{"compound": "ScTiP2", "space_group": "#123", "method": "PET-OMAD-S (machine-learned potential)", "incompressibility [GPa]": 116}